Calculated properties

[transition-state theory on rev-vdW-DF2//r2SCAN+rVV10] otherwise H-terminated Si(110), reaction SiH2Cl2(g) → SiH2Cl* + Cl* (dissociative adsorption) at two top atoms that surface each other across a trough (bare Si and bare Si), surface cell area 1.25 nm² (remark: r2SCAN+rVV10 missed its lab check on barriers; a lower path may exist): log k (base 10, s⁻¹) referenced to the adsorbed state, T = 800 °C = 10.9